First-principles data

a-InGaZnO₄ (low density, 4.75 g/cc), O atom (neighbours Ga at 1.87 Å (which has 4 O), Ga at 2.03 Å (4 O), In at 2.21 Å (5 O), In at 2.28 Å (5 O); 2.63 Å from the defect) at interstitial H (charge -1; as H on metal; nearest metals Ga at 1.6 Å, In at 2.6 Å, Zn at 2.7 Å, In at 3.4 Å and Ga at 3.6 Å) by LAK on r²SCAN geometries (remark: such values missed their lab check; a learned potential made the glass; usually not the lowest form at this charge) -> ¹⁷O quadrupolar coupling constant C_Q -2.61 MHz, ηQ 0.15